Crystal	Case	Functional	Remark	Result
a-Ta2O5 with a surface OH coverage of 4.7 per nm²	reaction [C6H5N]H* + Ru(EtCp)2 → [C6H5N]Ru(EtCp)* + EtCpH (Ru(EtCp)2 = bis(ethylcyclopentadienyl)ruthenium) at a full inhibitor layer of aniline (bound by aniline + OH* → C6H6N* + H2O; 3.9 per nm²), 1.27 nm² supercell, gas pressure 10 Pa	transition-state theory on r2SCAN+rVV10	not checked against measurements; a higher saddle may lie on the way; a spectator ligand has slipped on or left its metal; an unconfirmed saddle; one patch of a glass that a learned potential made; the slab has a lower form; with estimated vibrations	Arrhenius activation energy of the reaction from the adsorbed state at 250 °C 3.73 eV; log10 of the prefactor of the reaction from the adsorbed state in s⁻¹ at 250 °C 12.0; log10(k/s⁻¹) from the adsorbed state at 250 °C -23.9; log10 of the reverse rate constant in s⁻¹ at 250 °C 7.3; log10 of the reactive uptake coefficient at 250 °C -36.4
a-TiO2 with a surface OH coverage of 4.1 per nm²	reaction O-H* + Hf(NMe2)4 → O-Hf(NMe2)3* + HNMe2 (Hf(NMe2)4 = tetrakis(dimethylamido)hafnium) at a full inhibitor layer of aniline (bound by aniline + OH* → C6H6N* + H2O; 2.7 per nm²), less one molecule per cell,, 1.46 nm² supercell, gas pressure 10 Pa	transition-state theory on r2SCAN+rVV10	not checked against measurements; from a constrained structure, not a true saddle; one patch of a glass that a learned potential made; with estimated vibrations	Arrhenius activation energy of the reaction from the adsorbed state at 250 °C 0.84 eV; log10 of the prefactor of the reaction from the adsorbed state in s⁻¹ at 250 °C 13.1; log10(k/s⁻¹) from the adsorbed state at 250 °C 5.0; log10 of the reverse rate constant in s⁻¹ at 250 °C -2.1; log10 of the reactive uptake coefficient at 250 °C 0.0
bare W(110) surface	reaction Zr(NMe2)4 → C8H23N4Zr* + H* (by C-H scission; Zr(NMe2)4 = tetrakis(dimethylamido)zirconium), 1.13 nm² supercell, gas pressure 10 Pa	transition-state theory on optB88-vdW//r2SCAN+rVV10	r2SCAN+rVV10 missed its lab check on sticking probabilities	Arrhenius activation energy of the reaction from the adsorbed state at 250 °C 0.32 eV; log10(k/s⁻¹) from the adsorbed state at 250 °C 10.1; log10 of the reverse rate constant in s⁻¹ at 250 °C 2.3; log10 of the reactive uptake coefficient at 250 °C 0.0
a-HfO2 with a surface OH coverage of 6.7 per nm²	reaction O-H* + Hf(OtBu)4 → O-Hf(OtBu)3* + tBuOH (Hf(OtBu)4 = tetrakis(tert-butoxo)hafnium) at a full inhibitor layer of acetylacetone (enol) (bound by Hacac + OH* → C5H7O2* + H2O; 3.3 per nm²), less one molecule per cell,, 1.19 nm² supercell, gas pressure 10 Pa	transition-state theory on ωB97M-V//r2SCAN+rVV10	not checked against measurements; a surface atom is drawn up, over an unknown barrier; an unconfirmed saddle; crowded by its periodic images; one patch of a glass that a learned potential made; with estimated vibrations	Arrhenius activation energy of the reaction from the adsorbed state at 250 °C 1.94 eV; log10(k/s⁻¹) from the adsorbed state at 250 °C -10.0